First-principles data

At the PBE level, titanium dioxide(B) shows a mean nearest-neighbour (NN) distance of titanium for a coordination number of 5 of 1.939 Å. At the PBE level, Ti3VO8 [Cm] shows a mean nearest-neighbour (NN) distance of titanium for a coordination number of 5 of 1.943 Å.